Computed values

r2SCAN+rVV10 gives polar orthorhombic (Pca21) HfO2 with Ho on 6.25% of the cation sites and compensating vacancies on 1.56% of the O sites (stress-free, one quasi-random Hf30Ho2O63 cell, lowest unconstrained path found for polarization reversal in 32 formula units) (remark: 4f levels left out) a volume per cation site (TS) of 33.20 Å³ and a theoretical electronic band gap (at the transition state) of 3.76 eV.

r2SCAN+rVV10 predicts that initially unpassivated, dimerized silicon (100) in the buckled p(2×2) structure, after adsorbing 1.7 sulfur atoms per nm² (1.18 nm^2 surface supercell) (remark: this method missed its lab check on level shifts) has a vacuum level offset between the modified and unmodified surfaces (modified minus unmodified), referenced to the bulk-like region of the slab of 0.11 eV.

r2SCAN meta-GGA gives Sn at the N position in MoN (space group Pnma) (remark: not checked against measurements; the perfect host can distort, which makes this less sure) a dissolution energy of Sn with bulk Sn and N2 as reference states of 9.50 eV.

rev-vdW-DF2 predicts that a 4-layer stack of WSi2N4 in AbBcBbA BcCaCcB CaAbAaC BcCaCcB stacking (site letters run upward through the stack, cations lowercase and anions uppercase) (remark: not checked against measurements; this method probably binds layers somewhat too strongly) has an interlayer binding energy Eb per interface of 23.63 meV/Å².

LAK on r2SCAN geometries gives an In atom (bonded to 5 O and 1 H; to 6 O without the defect; 1.91 Å from the defect) at an O vacancy holding two H (charge +2; as one H on metal and a hydroxyl; the missing O was bonded to 2 In and 1 Zn; nearest metals Zn at 1.9 Å, In at 2.3 Å, In at 2.5 Å, Zn at 2.7 Å and In at 3.4 Å) in amorphous In-Zn-O with In:Zn = 5:1 (remark: such values missed their lab check, which had only other elements; a learned potential made the glass) a C_Q (e²qQ/h) of ¹¹⁵In of -160 MHz.

HISS gives nitrogen substituting for oxygen near the interface of amorphous HfO2 on amorphous InGa3Zn2O8 (site with 2 Ga and 1 In neighbors in amorphous InGa3Zn2O8, 2.3 Å away from interface 1) (remark: one site in one model; a metastable level in HSE06; includes a wider rearrangement of the stack; not converged with the cell's size; the same calculation in HSE06 missed its lab check) a (+2/+1) charge transition level above the a-InGa3Zn2O8 VBM of 2.67 eV.

r2SCAN+rVV10//rev-vdW-DF2 predicts that the reaction HCOOH* → CHOH* + O* on Mo(321) precovered with 3.6 N(CH3)2 per nm² (1.11 nm² cell) (remark: the same calculation in rev-vdW-DF2 missed its lab check on clean surfaces' barriers) has an Ea from the adsorbed reactant of 0.52 eV and a ΔΔE_TS (covered − clean, each vs. gas phase) of 0.34 eV.

HISS predicts that Au on Ti's site in tetragonal SrTiO3 (space group I4/mcm) (net spin 0 μB at charge +1 and 1 μB at charge 0) (remark: one charge is never the lowest (negative U); depends on the cell's size; may include a distortion of the host itself) has an offset ΔQ of the potential energy curve minima for charge states +1 and 0 of 2.71 amu^½ Å and a largest single-atom relaxation between charge states +1 and 0 of 0.24 Å.

PBEsol on HSE06 geometries gives a P antisite on the Ga site in GaP (charge -1, spin 1/2, about C3v symmetry, nucleus: Ga with 4 P at 2.35 to 2.37 Å, 3.99 Å from the atom with the most spin, mean of 6 alike) an atomic spin population (Voronoi partitioning) of 0.008 electrons.

r2SCAN meta-GGA predicts that an O atom (bonded to 1 In and 2 Ga at 1.79 to 2.09 Å) in amorphous In-Ga-O with In:Ga = 1:1 (pristine structure from quench run 7) (remark: such values missed their lab check; a learned potential made the glass) has a ¹⁷O quadrupolar coupling constant C_Q of 4.86 MHz and an asymmetry ηQ of the quadrupole coupling tensor of 0.21.

transition-state theory with Eckart tunneling on PBE0-D3(BJ)//ωB97X-D3(BJ) gives the homogeneous gas-phase protolytic reaction between Nb(CH3)3Cl2 and N2H4 producing Nb(NH2NH)(CH3)3Cl and HCl (remark: the same calculation in ωB97M-V missed its lab check on rates; a lower saddle may exist; a far lower saddle may exist; another path may be far faster) a log₁₀ of the second-order rate constant (cm³ molecule⁻¹ s⁻¹) in the infinite-pressure limit at 100 °C of -18.3, a log₁₀ of the second-order rate constant (cm³ molecule⁻¹ s⁻¹) in the infinite-pressure limit at 200 °C of -17.5, a log₁₀ of the second-order rate constant (cm³ molecule⁻¹ s⁻¹) in the infinite-pressure limit at 300 °C of -16.9 and a log₁₀ of the second-order rate constant (cm³ molecule⁻¹ s⁻¹) in the infinite-pressure limit at 400 °C of -16.5.

CCSD(T)//ωB97X-D3(BJ) predicts that the gas-phase dissociation LaH(OEt)2 → LaH(OEt) + OEt (remark: not checked against measurements; a structure keeps a stray imaginary mode) has a BDE(0 K) of 4.87 eV.

r2SCAN meta-GGA gives an O atom (bonded to 3 In and 1 Zn at 1.95 to 2.29 Å) in a-InGaZnO (In:Ga:Zn = 10:1:1) (pristine structure from quench run 6) (remark: such values missed their lab check; a learned potential made the glass) a ¹⁷O quadrupolar coupling constant C_Q of -1.32 MHz and an asymmetry ηQ of the quadrupole coupling tensor of 0.46.

HSE06 on r2SCAN geometries gives MgF2 (space group P42/mnm) (rutile-type structure, in shear on (010) along [001], other stresses relaxed) (remark: the same calculation in r2SCAN missed its lab check) an ideal shear strength (estimated at the r2SCAN peak strain) of 13.8 GPa.

r2SCAN+rVV10 predicts that a C atom (bonded to 3 H and Si, and to Hf of the surface) of intact adsorbed SiMe3(NHSiMe3) on fluorinated (001)-oriented m-HfO2 slab with 7.6 bridge-bonded F atoms per nm² (surface coverage 0.95 nm⁻²) (remark: one of several forms of this termination; the surface is metastable, as it has a lower form) has a shortest C–H bond length of 1.09 Å, a distance from C to its farthest bonded H neighbor of 1.10 Å, a bond length d(C-Si) of 1.89 Å, a C(adsorbate)-Hf(surface) bond distance of 2.85 Å and a perpendicular height above the outermost heavy atom of the adsorbate-free substrate of 1.5 Å.

RPBE//rev-vdW-DF2 predicts that NH2 adlayer on Al-terminated Ni2Al3(10-11) (cell cross-section 1.21 nm^2) (remark: not checked against measurements; the surface itself rearranges; at best metastable in rev-vdW-DF2; may be far too high, as forms that rebuild the surface were set aside) has an average formation energy per adsorbate at a coverage of 14.1 nm⁻², relative to gas-phase NH3 and H2 of 0.06 eV.

PBEsol ΔSCF on r2SCAN+rVV10 geometries gives a C atom (in a molecule with no bond to the surface; bonded to 3 H and C; one of 4 alike) of intact adsorbed Hf(NEtMe)4 on hydroxyl-terminated α-Al2O3(0001) at a bridging OH coverage of 15.3 nm⁻² (surface coverage 0.73 nm⁻²) (remark: not checked against measurements) a carbon 1s core-electron binding energy shift (ΔCEBE) from the C site with 3 H and one C as bonded neighbours in an isolated TEMAH molecule of -0.40 eV.

rev-vdW-DF2 on r2SCAN+rVV10 geometries gives the reaction Si-Si + H2 → Si-H + H-Si of one molecule with one Si-Si bond in a-SiOₓ (x = 1.5, Si44O66 model) (at one 2.41 Å bond picked as typical, with the attacked Si bonded to 4 Si, and the leaving Si to 2 O and 2 Si at angles of 102°, 110° and 118° to the bond) (remark: the same calculation in r2SCAN+rVV10 missed its lab check on reaction energies; the glass is a bond-switching model) a product-state energy with the free molecule plus empty glass as the zero of energy (negative = more stable) of 0.67 eV.

r2SCAN+rVV10 gives the reaction O-H* + Si2Cl6 → O-Si(SiCl3)Cl2* + HCl (first ligand exchange; SiCl3 = trichlorosilyl) on hydroxylated m-ZrO2(-111) with 4.5 bridging OH per nm² (slab area 1.33 nm² per cell) (remark: the saddle covers only part of the step; charges from the smooth valence density) a Bader atomic charge on the reacting O centre at the saddle point of -1.47 e, a Bader atomic charge on the reacting H centre at the saddle point of 0.59 e, a Bader atomic charge on the reacting Si centre at the saddle point of 2.51 e and a Bader atomic charge on the reacting Cl centre at the saddle point of -0.68 e.

r2SCAN meta-GGA gives Ge (Fd-3m) substitutionally doped with 1.4×10²¹ cm⁻³ Ti (3.12 at.%) (periodic dopants in charge state q = 0, undoped lattice parameters from r2SCAN) a mean Δa/a0 (free cell) of 0.332 % and a solute lattice expansion coefficient (linear strain per solute number density) of 2.43 Å³.

optB88-vdW//rev-vdW-DF2 gives the reaction 5 Ni(dmap)2(g) + 13 Al(C2H5)3(g) → Ni5Al3(s) + 10 Al(C2H5)2(dmap)(g) + 19/2 C2H4(g) + 19/2 C2H6(g) (dmap: 1-dimethylamino-2-propoxide) (remark: this method missed its lab check, putting depositions too far uphill) an electronic energy change of the reaction, ΔE of -23.53 eV, a reaction free energy ΔG(T = 200 °C, pi = 1 bar for each gas) of -29.35 eV, a reaction free energy ΔG(T = 300 °C, pi = 1 bar for each gas) of -30.51 eV and a reaction free energy ΔG(T = 400 °C, pi = 1 bar for each gas) of -31.63 eV.

r2SCAN+rVV10//rev-vdW-DF2 predicts that splitting of SiCl2CH3* into CH3* + SiCl2* on the mixed silicon/titanium-terminated Ti5Si3(0001) surface (remark: not checked against measurements; run without spin, with rev-vdW-DF2's change with spin added; the program warned about an electronic state) has a reaction energy with each species adsorbed separately of -0.47 eV.

r2SCAN meta-GGA gives a complex of a C antisite on the Si site and O at the C position in 3C-CSi (space group F-43m) (3C polytype, charge +1, C3v symmetry, atom: the defect's C, with 3 C as neighbours) an on-site force constant along the stiffest axis (all other atoms fixed) of 27.4 eV/Å², a second-largest eigenvalue of the single-atom Hessian (all other atoms frozen) of 26.9 eV/Å² and a self-force constant along the softest principal axis with the rest of the lattice frozen of 10.8 eV/Å².

transition-state theory with Eckart tunneling on PBE0-D3(BJ)//ωB97X-D3(BJ) predicts that the gas-phase abstraction Pt(CH3)2(cod) + NH2 → Pt(CH2)(CH3)(cod) + NH3 (cod: 1,5-cyclooctadiene) (remark: not checked against measurements) has a log₁₀ of the second-order rate constant (cm³ molecule⁻¹ s⁻¹) in the infinite-pressure limit at 100 °C of -13.8, a log₁₀ of the second-order rate constant (cm³ molecule⁻¹ s⁻¹) in the infinite-pressure limit at 200 °C of -13.7, a log₁₀ of the second-order rate constant (cm³ molecule⁻¹ s⁻¹) in the infinite-pressure limit at 300 °C of -13.6 and a log₁₀ of the second-order rate constant (cm³ molecule⁻¹ s⁻¹) in the infinite-pressure limit at 400 °C of -13.5.

LC-ωPBE-D3(BJ)/SMD//B3LYP-D4 predicts that the Si–O bond-breaking step in the wet etching of SiO2 (modeled by the Si(OSiH3)(OH)F-OSiH3 cluster) by aqueous HF with HCl (3 additional explicit water molecules, 1 M preassociated etchant, associative pathway) (remark: this method missed its lab check; in ωB97M-V/SMD it lies below a neighboring minimum, so is no barrier from that side) has a TS2 free energy referenced to the free reactants (H-transfer step, T = 25 °C) of 40.4 kJ/mol.

HSE06 ΔSCF on r2SCAN+rVV10 geometries gives an F atom (bonded to Mg of the surface; one of 2 alike) of reacted NF3 (split into FN (on Mg and O) and 2 × F (on Mg)) on bare MgO(100) (coverage 0.71 per nm²) (remark: not checked against measurements; other products may be lower; less sure, as electrons probably drifted into a level that the hole pulls down) a F 1s binding energy minus that of F bonded to N in gaseous NF3 of -8.11 eV.

r2SCAN+rVV10 on rev-vdW-DF2 geometries gives an ordered monolayer of the carboxylic acid C11H5F17O2 (R-COOH → RCOO* + H*, R = 1H,1H,2H,2H-perfluorodecyl, H* on a surface anion) on bare (010) facet of the β polymorph of Ga2O3 (1-molecule cell, 1.46 molecules/nm²) (remark: this kind of calculation missed its lab check; such changes were mostly too negative) a ΔWF upon coating (vacuum-level offset, band bending not included) of -0.67 eV.

rev-vdW-DF2 predicts that the reaction Rh(MeCp)(chd)* → Rh(cyclo[CH2CHCHCHCHCH])(MeCp)* + H* on Rh(211) precovered with 7.3 CO per nm² (1.78 nm² cell, chd: 1,3-cyclohexadiene) (remark: this method missed its lab check on clean surfaces' barriers; the barrier may be too low, as DFT didn't follow the whole path) has an Ea from the adsorbed reactant of 0.67 eV and a transition-state energy referenced to the vapour-phase reactant of -1.71 eV.

r2SCAN+rVV10 gives one phosphorus atom on free-standing monolayer hexagonal BN with a B monovacancy whose 3 surrounding atoms are replaced by O (where it comes down on the surface) a total magnetic moment μ_tot (spin contribution) of 3 Bohr magnetons.

PBE0-D3(BJ) on r2SCAN+rVV10 geometries predicts that the reaction W-O + HBr → W-Br + H-O of one molecule with one W-O bond in a-WO3 (for one representative 1.91 Å W–O bond, attacked W coordinated by 5 O, leaving O by 2 W, W–O–W angle 108°) (remark: a learned potential made the glass; its cells are open ones, with large voids; the attacked bond doesn't fully break) has a theoretical Eg(Γ) at the transition state of 3.69 eV and a theoretical Γ–Γ gap of the periodic cell in the product configuration of 3.21 eV.

r2SCAN ΔSCF on r2SCAN+rVV10 geometries predicts that a C atom (bonded to 2 H, N and C; C-N 1.47 Å, C-C 1.52 Å; one of 3 alike) of intact adsorbed Zr(NEtMe)4 on uncovered (111) face of iridium (surface coverage 0.63 nm⁻²) (remark: its lab check passed, but had no case like this) has a BE(C 1s) relative to the Fermi edge with single-line experimental calibration of 284.64 eV.

r2SCAN+rVV10 gives the etch step (*N)SiF3 + HF(g) + HF(g) → *NH + HF(g) + SiF4(g) (HF breaking the last Si-N back bond, with a second HF as the proton's relay; once the site has reacted with 2 HF) on OH/NH-terminated β-Si3N4(0001) (6.0 OH/nm², 6.0 NH/nm²) (supercell cross-section 1.50 nm²) (remark: not checked against measurements; the adsorbed state has already changed a bond; the surface is metastable, as it has a lower form) a pre-reaction coadsorption energy of the two molecules (negative values indicate binding) of -1.23 eV.